Simulation summary

Task: estimate the r2SCAN result for TiPd$_{4}$Cu intermetallic (C2/m).
Answer: states at the Fermi level 0.42 per eV per atom

Task: estimate the r2SCAN result for iron cobalt gold nitride (Fe$_{2}$CoAuN) (P4/mmm).
Answer: log moment slope with log volume 0.57 and hydrostatic bulk modulus 194 GPa

Task: estimate the r²SCAN+rVV10 result for strontium lanthanum aluminum antimonide (Sr$_{2}$LaAl$_{2}$Sb$_{4}$) (C2/m).
Answer: mean interband ε2 from 800 to 2500 nm 7.6

Task: estimate the r2SCAN result for neptunium nickel silicide (NpNiSi$_{3}$) (I4mm).
Answer: interband ε2 (0.5 eV) 42, interband ε2 (0.75 eV) 39, interband ε2 (1 eV) 33, interband ε2 (1.25 eV) 29, interband ε2 (1.5 eV) 26 and interband ε2 (2 eV) 25

Task: estimate the HSE06 result for Th3Bi2N2 (C2/m).
Answer: computed band gap 0.0 eV

Task: estimate the r²SCAN+U+rVV10 result for C3H7NNiO7 (P212121).
Answer: field gradient Vzz (N) 8.67 ×10²¹ V/m², field gradient's asymmetry (N) 0.16, quadrupole coupling size (N) 4.28 MHz, highest NQR line (N) 3.38 MHz, field gradient Vzz (Ni) -1.22 ×10²¹ V/m² and field gradient's asymmetry (Ni) 0.75

Task: estimate the r2SCAN result for Pt7Cu2 (P-31m).
Answer: bulk modulus 248 GPa

Q: What does r²SCAN+rVV10 give for Pd3Te4 (Fd-3m)?
A: The volume is 25 Å³/atom.

Q: What does r²SCAN+rVV10 give for rubidium cadmium uranium telluride (Rb$_{2}$CdUTe$_{4}$) (P2/m)?
A: The band centre from the Fermi level (filled shells, U 5f) is -1.15 eV, the electrons per atom (filled shells, Te 5s) is 1.8, the band centre from the Fermi level (filled shells, Te 5s) is -10.82 eV, the electrons per atom (filled shells, Te 5p) is 4.8 and the band centre from the Fermi level (filled shells, Te 5p) is -2.31 eV.

Q: What does r²SCAN+U give for Zn2TiWO6 (R3)?
A: The formation energy is -2.2 eV/atom.

Q: What does r²SCAN+rVV10 give for C$_{14}$H$_{15}$O$_{22}$S$_{4}$Sc$_{3}$ (P-1)?
A: The hole mass (along a) is 1.6 m_e.

Task: estimate the r²SCAN+rVV10 result for calcium plutonium telluride (CaPuTe$_{2}$) (P-3m1).
Answer: magnetisation 0.54 T and spin polarisation at Fermi level 67 %